Ti2Ag (I4/mmm)
functional: LDA
average volume per atom: 16.0 Å³ per atom

CoCu (P63/mmc)
functional: PBE
average volume per atom: 11.4 Å³ per atom